When the reaction WCl5 → WCl4* + Cl* (dissociative adsorption) on bare Co(0001) surface (periodic surface cell, 0.84 nm²) is calculated with transition-state theory on r2SCAN+rVV10 (remark: this method missed its lab check on barriers; its electronic state is in doubt), the log10[k(100 °C)/s⁻¹], starting from the adsorbed state is 10.1, the log10[k(200 °C)/s⁻¹], starting from the adsorbed state is 10.6, the log10[k(300 °C)/s⁻¹], starting from the adsorbed state is 10.9 and the log10[k(400 °C)/s⁻¹], starting from the adsorbed state is 11.1.

When the reaction O-H* + O-NbF4* → (O)2NbF3* + HF (later ligand exchange; following O-H* + NbF5 → O-NbF4* + HF; the grafted Nb is bonded to one O and one OH of the surface) on non-crystalline SiO$_{2}$ with 4.1 surface OH per nm² (periodic surface cell, 1.45 nm²) is calculated with transition-state theory on RPBE//r2SCAN+rVV10 (remark: r2SCAN+rVV10 missed its lab check on barriers; a lower path may exist; one patch of a glass that a learned potential made; the saddle may be that of another motion), the common logarithm of the reaction rate constant over the barrier (s⁻¹) at T = 100 °C is -0.1, the common logarithm of the reaction rate constant over the barrier (s⁻¹) at T = 200 °C is 2.8, the common logarithm of the reaction rate constant over the barrier (s⁻¹) at T = 300 °C is 4.7 and the common logarithm of the reaction rate constant over the barrier (s⁻¹) at T = 400 °C is 6.1.

We ran transition-state theory on HSE06-D3(BJ)//r2SCAN+rVV10 on the reaction SiH2Cl2 → SiH2Cl* + Cl* (dissociative adsorption) on bare Ge(100), with buckled dimers (p(2×2)) (1.28 nm² cell) (remark: r2SCAN+rVV10 missed its lab check on barriers; a barrierless path may exist) and found that its log10[k(300 °C)/s⁻¹], starting from the adsorbed state is 9.4 and its log10[k(400 °C)/s⁻¹], starting from the adsorbed state is 9.7.

We ran transition-state theory on r2SCAN+rVV10 on the reaction N-H* + Sn(iPr)(NMe2)3 → N-Sn(iPr)(NMe2)2* + HNMe2 (first ligand exchange) on (0001)-oriented beta-Si$_{3}$N$_{4}$ with surface concentrations of 6.0 NH$_{2}$/nm2 and 6.0 NH/nm2 (slab area 1.50 nm² per cell) (remark: this method missed its lab check on barriers) and found that its base-10 log of the elementary-step rate constant, in s⁻¹, from the adsorbed initial state at 100 °C is -0.9, its base-10 log of the elementary-step rate constant, in s⁻¹, from the adsorbed initial state at 200 °C is 1.9, its base-10 log of the elementary-step rate constant, in s⁻¹, from the adsorbed initial state at 300 °C is 3.8 and its base-10 log of the elementary-step rate constant, in s⁻¹, from the adsorbed initial state at 400 °C is 5.1.

When the reaction Si(SiH3)4(g) → Si(SiH3)3* + SiH3* (dissociative adsorption) at the two atoms of one dimer (bare Si and bare Si) on otherwise H-terminated Si(001)-(2×1) (slab area 2.36 nm² per cell) is calculated with transition-state theory on r2SCAN+rVV10 (remark: this method missed its lab check on barriers), the base-10 log of the elementary-step rate constant, in s⁻¹, from the adsorbed initial state at 400 °C is 9.1, the base-10 log of the elementary-step rate constant, in s⁻¹, from the adsorbed initial state at 600 °C is 9.8, the base-10 log of the elementary-step rate constant, in s⁻¹, from the adsorbed initial state at 800 °C is 10.3 and the base-10 log of the elementary-step rate constant, in s⁻¹, from the adsorbed initial state at 1000 °C is 10.6.

We ran transition-state theory on r2SCAN+rVV10 on the reaction F* + SiF3* → SiF4 (ligand's removal by a reducing agent's fragment; following SiF4 → SiF3* + F*; the grafted Si is bonded to one Pt of the surface) on bare Pt(111) surface (periodic surface cell, 1.07 nm²) (remark: not checked against measurements; its electronic state is in doubt) and found that its common logarithm of the reaction rate constant over the barrier (s⁻¹) at T = 100 °C is 10.4, its common logarithm of the reaction rate constant over the barrier (s⁻¹) at T = 200 °C is 10.8, its common logarithm of the reaction rate constant over the barrier (s⁻¹) at T = 300 °C is 11.0 and its common logarithm of the reaction rate constant over the barrier (s⁻¹) at T = 400 °C is 11.2.

We ran transition-state theory on RPBE//r2SCAN+rVV10 on the reaction Me* + H* → CH4 (ligand's removal by adsorbed hydrogen; following CH4 → Me* + H*) on bare Ta(110) surface (periodic surface cell, 1.23 nm²) (remark: not checked against measurements) and found that its common logarithm of the reaction rate constant over the barrier (s⁻¹) at T = 100 °C is -11.0, its common logarithm of the reaction rate constant over the barrier (s⁻¹) at T = 200 °C is -5.7, its common logarithm of the reaction rate constant over the barrier (s⁻¹) at T = 300 °C is -2.2 and its common logarithm of the reaction rate constant over the barrier (s⁻¹) at T = 400 °C is 0.3.

When the reaction Co(C5H5)(CO)* → Co(C5H5)* + CO* (further dissociation; following CoCp(CO)2 → Co(C5H5)(CO)* + CO*; the grafted Co is bonded to three Cu of the surface) on bare Cu(111) surface (periodic surface cell, 0.88 nm²) is calculated with transition-state theory on rev-vdW-DF2//r2SCAN+rVV10 (remark: not checked against measurements), the common logarithm of the reaction rate constant over the barrier (s⁻¹) at T = 100 °C is -1.4, the common logarithm of the reaction rate constant over the barrier (s⁻¹) at T = 200 °C is 1.7, the common logarithm of the reaction rate constant over the barrier (s⁻¹) at T = 300 °C is 3.8 and the common logarithm of the reaction rate constant over the barrier (s⁻¹) at T = 400 °C is 5.2.

We ran transition-state theory on r2SCAN+rVV10 on the reaction O-H* + SnBr4 → O-SnBr3* + HBr (first ligand exchange) on hydroxylated rutile SnO$_{2}$(110) (4.7 terminal OH nm⁻², 4.7 bridging OH nm⁻²) (periodic surface cell, 1.29 nm²) (remark: this method missed its lab check on barriers; a lower path may exist; sensitive to the slab's thickness) and found that its log10[k(300 °C)/s⁻¹], starting from the adsorbed state is 3.3 and its log10[k(400 °C)/s⁻¹], starting from the adsorbed state is 4.7.

We ran transition-state theory on rev-vdW-DF2//r2SCAN+rVV10 on the reaction O-H* + AlMe3 → O-AlMe2* + CH4 (first ligand exchange) on 4H-SiC(0001) fully terminated by OH on the top-layer Si atoms, one per atom (slab area 0.98 nm² per cell) (remark: r2SCAN+rVV10 missed its lab check on barriers; a lower path may exist; on the hexagonally stacked one of this polytype's two terraces) and found that its base-10 log of the elementary-step rate constant, in s⁻¹, from the adsorbed initial state at 300 °C is 9.5 and its base-10 log of the elementary-step rate constant, in s⁻¹, from the adsorbed initial state at 400 °C is 9.9.

We ran transition-state theory on rev-vdW-DF2//r2SCAN+rVV10 on the reaction O-H* + O-ZnEt* → (O)2Zn* + C2H6 (later ligand exchange; following O-H* + ZnEt2 → O-ZnEt* + C2H6; the grafted Zn is bonded to one O and two OH of the surface) on hydroxylated β-Ga$_{2}$O$_{3}$(010) surface (5.8 terminal OH nm⁻², 5.8 bridging OH nm⁻²) (periodic surface cell, 1.37 nm²) (remark: r2SCAN+rVV10 missed its lab check on barriers; a higher saddle may lie on the way) and found that its common logarithm of the reaction rate constant over the barrier (s⁻¹) at T = 100 °C is -3.6, its common logarithm of the reaction rate constant over the barrier (s⁻¹) at T = 200 °C is -0.2, its common logarithm of the reaction rate constant over the barrier (s⁻¹) at T = 300 °C is 2.0 and its common logarithm of the reaction rate constant over the barrier (s⁻¹) at T = 400 °C is 3.5.

When the reaction OMe* → H2C=O* + H* (ligand's decomposition on a metal; following MeOH → OMe* + H) on bare Rh(111) (0.99 nm² cell) is calculated with transition-state theory on rev-vdW-DF2//r2SCAN+rVV10 (remark: its electronic state is in doubt; r2SCAN+rVV10's magnetism here may be an artefact), the common logarithm of the reaction rate constant over the barrier (s⁻¹) at T = 100 °C is 6.5, the common logarithm of the reaction rate constant over the barrier (s⁻¹) at T = 200 °C is 7.8, the common logarithm of the reaction rate constant over the barrier (s⁻¹) at T = 300 °C is 8.6 and the common logarithm of the reaction rate constant over the barrier (s⁻¹) at T = 400 °C is 9.2.

When the ligand transfer F* + Sn(CH3)4 → CH3* + SnF(CH3)3, which hands CH3 to a top Hf atom (originally bonded to 6 F) on HfF4(100) (1.52 nm² cell) is calculated with transition-state theory on ωB97M-V//r2SCAN+rVV10 (remark: r2SCAN+rVV10 missed its lab check on barriers; the products lie above the transition state), the log10 of the kinetic constant in s⁻¹ for the adsorbed molecule passing over the barrier at 150 °C is 5.1, the log10 of the kinetic constant in s⁻¹ for the adsorbed molecule passing over the barrier at 250 °C is 6.3 and the log10 of the kinetic constant in s⁻¹ for the adsorbed molecule passing over the barrier at 350 °C is 7.2.

We ran transition-state theory on rev-vdW-DF2//r2SCAN+rVV10 on the reaction C2H5* + H* → C2H6(g) (recombinative desorption) at two bonded surface atoms (Al-C2H5 and Sb-H) on otherwise clean AlSb(110) (1.61 nm² cell) (remark: r2SCAN+rVV10 missed its lab check on barriers) and found that its common logarithm of the reaction rate constant over the barrier (s⁻¹) at T = 400 °C is 5.0, its common logarithm of the reaction rate constant over the barrier (s⁻¹) at T = 550 °C is 6.4 and its common logarithm of the reaction rate constant over the barrier (s⁻¹) at T = 700 °C is 7.4.

We ran transition-state theory on rev-vdW-DF2//r2SCAN+rVV10 on the reaction CH3* + H* → CH4(g) (recombinative desorption) at two top atoms that face each other across a trough (Ga-CH3 and N-H) on otherwise clean GaN(10-10) (1.32 nm² cell) (remark: r2SCAN+rVV10 missed its lab check on barriers) and found that its common logarithm of the reaction rate constant over the barrier (s⁻¹) at T = 700 °C is 6.2, its common logarithm of the reaction rate constant over the barrier (s⁻¹) at T = 900 °C is 7.4 and its common logarithm of the reaction rate constant over the barrier (s⁻¹) at T = 1100 °C is 8.2.

We ran transition-state theory on HSE06-D3(BJ)//r2SCAN+rVV10 on the reaction O-AlMe(OiPr)* + N2O → O-Al(OMe)(OiPr)* + N2 (oxidant's insertion; following O-H* + AlMe2(OiPr) → O-AlMe(OiPr)* + CH4; the grafted Al is bonded to one O and one OH of the surface) on hydroxylated α-Al2O3(0001), with 15.3 bridging OH per nm² (1.37 nm² cell) (remark: not checked against measurements) and found that its base-10 log of the elementary-step rate constant, in s⁻¹, from the adsorbed initial state at 300 °C is -4.3 and its base-10 log of the elementary-step rate constant, in s⁻¹, from the adsorbed initial state at 400 °C is -2.0.